β-tin in I41/amd, No. 141, -1% axial strain in the [001] direction by LDA+SOC => N(E) within ~0.2 eV of E_F 0.457 states/eV per atom, mean Fermi velocity ⟨v_F⟩ 12.76 10⁵ m/s, strain energy 0.659 meV/atom, σ_uniaxial (tensile > 0) -0.839 GPa
AlPd2Y in P63/mmc, No. 194, shear strain of +3.38% between the [11-20] and [1-100] directions by hybrid DFT (HSE06) => N(E) within ~0.2 eV of E_F 0.459 states/eV per atom, strain energy 0.999 meV/atom, shear stress σ_s 0.825 GPa
CuAuBa2 in R3m, No. 160, -2.4% axial strain in the [1-100] direction by TM => N(E) within ~0.2 eV of E_F 0.713 states/eV per atom, mean Fermi velocity ⟨v_F⟩ 3.328 10⁵ m/s
InAuIrHf in F-43m, No. 216, in the HfIrCuIn lattice by rSCAN => N(E) within ~0.2 eV of E_F 0.482 states/eV per atom, mean Fermi velocity ⟨v_F⟩ 5.762 10⁵ m/s
PtMo in P4/nmm, No. 129 by DFT-PBEsol => N(E) within ~0.2 eV of E_F 0.589 states/eV per atom, mean Fermi velocity ⟨v_F⟩ 5.549 10⁵ m/s, intraband plasma frequency ω_p (isotropic average) 6.460 eV, intraband plasma frequency ω_p (E ∥ ab) 7.192 eV, c-axis Drude plasma frequency 4.663 eV, (ρλ)_avg over directions 8.191 10⁻¹⁶ Ω m²
Pd5CuTi2 in I4/mmm, No. 139, biaxial ε_∥ = -2.4%, (001) plane by DFT (LDA) => N(E) within ~0.2 eV of E_F 1.229 states/eV per atom, spin polarization ratio near the Fermi energy 27.96 %, maximum spin magnetic moment on a single atom 0.267 Bohr magnetons
Ti3CN2 in P-3m1, No. 164 by DFT (r2SCAN) => N(E) within ~0.2 eV of E_F 0.374 states/eV per atom, intraband plasma frequency ω_p (isotropic average) 6.561 eV, intraband plasma frequency ω_p (E ∥ ab) 6.571 eV, c-axis Drude plasma frequency 6.541 eV, (ρλ)_avg over directions 7.788 10⁻¹⁶ Ω m², basal-plane resistivity scaling figure of merit (ρ_0λ) 7.780 10⁻¹⁶ Ω m²
Y3MgC in Pm-3m, No. 221, +3% axial strain in the [110] direction by AM05 => N(E) within ~0.2 eV of E_F 1.329 states/eV per atom, strain energy 5.319 meV/atom, σ_uniaxial (tensile > 0) 2.650 GPa